DFT results

ScAl3B2N6 (P3m1) by GW (G₀W₀@PBE) => calculated min. direct gap 4.611 eV
CaSrGe2O6 (P4/mmm) by PBE => calculated min. direct gap 1.045 eV